formula	space group	case	theory	remark	top optical phonon [cm-1]
AlZrN2	I4_1/amd	-	PET-OMat-S (machine-learned potential)	without LO-TO splitting	643
Li3MoO3F3	R3	-2% biaxial strain in the (0001) plane	PBEsol	without LO-TO splitting	928
MgBe2SeS2	Cc	-	HSE06	without LO-TO splitting	562
AlPd2Pt	P4/mmm	-	PET-MAD-S 1.6 (machine-learned potential)	without LO-TO splitting	237